- B$_2$H$_6$ on p(2×1)-O/Mo(110), 0.5 ML O in threefold hollows, molecularly adsorbed at 0.89 per nm²: rev-vdW-DF2 (remark: not checked against measurements; at best metastable, as a reacted form is lower in r2SCAN+rVV10) electronic adsorption energy ΔE$_{ads}$, exothermic negative -0.39 eV
- atomic O adsorbed on chlorinated monoclinic HfO2(-111), with 2.3 terminal Cl and 6.9 bridging Cl per nm², surface concentration 0.76E14 cm-2: HSE06-D3//r2SCAN+rVV10 (remark: not checked against measurements; a bond of the surface opens) electronic adsorption energy ΔE$_{ads}$, exothermic negative -4.17 eV, adsorption energy with respect to 1/2 O$_2$(g) -1.45 eV